harmonic transition-state theory on RPBE//rev-vdW-DF2 run on reaction SiCl* → Cl* + Si* on Ni/Si-terminated NiSi(010) (axes b < a < c) (remark: the saddle is mainly another motion than the bond's breaking) finished: log10 k_fwd (s⁻¹) at 200 °C = 5.7, log10 k_fwd (s⁻¹) at 300 °C = 6.9, log10 k_fwd (s⁻¹) at 400 °C = 7.7, log₁₀(k_−1/s⁻¹), reverse step, per site with θ = 1 for each reacting adsorbate, T = 300 °C = 8.5
harmonic transition-state theory on optB88-vdW//rev-vdW-DF2 run on the reaction cyclo[CH(SiH)CHCHCHCH]* → (Cp)* + SiH* on Ru/Si-terminated CsCl-type RuSi(110) (remark: the same calculation in rev-vdW-DF2 missed its lab check on barriers; the saddle has no imaginary mode on a rigid slab) finished: log10 k_fwd (s⁻¹) at 200 °C = 5.4, log10 k_fwd (s⁻¹) at 300 °C = 6.7, log10 k_fwd (s⁻¹) at 400 °C = 7.7, log₁₀(k_−1/s⁻¹), reverse step, per site with θ = 1 for each reacting adsorbate, T = 300 °C = 10.5
harmonic transition-state theory on rev-vdW-DF2 run on dissociation step *SiF(CH3)3 → *SiF(CH3)2 + *CH3 on the (0001) facet of Ru (remark: this method missed its lab check on barriers) finished: log10 k_fwd (s⁻¹) at 200 °C = 3.1, log10 k_fwd (s⁻¹) at 300 °C = 4.3, log10 k_fwd (s⁻¹) at 400 °C = 5.2, log₁₀(k_−1/s⁻¹), reverse step, per site with θ = 1 for each reacting adsorbate, T = 300 °C = -2.5, log10 of the fraction of gas-phase collisions with the surface that lead to reaction at 300 °C = -7.6
harmonic transition-state theory on r2SCAN+rVV10//rev-vdW-DF2 run on the reaction SiCH3* + H* → CH4* + Si* on Co/Si-terminated CoSi(100) (remark: the same calculation in rev-vdW-DF2 missed its lab check on barriers; the slab's lower magnetic state isn't used) finished: log10 of the forward rate coefficient in s⁻¹ per surface site at 200 °C, for unit coverages of the reactants = -5.7, log10 of the forward rate coefficient in s⁻¹ per surface site at 300 °C, for unit coverages of the reactants = -2.3, log10 of the forward rate coefficient in s⁻¹ per surface site at 400 °C, for unit coverages of the reactants = 0.0, log₁₀(k_−1/s⁻¹), reverse step, per site with θ = 1 for each reacting adsorbate, T = 300 °C = -2.1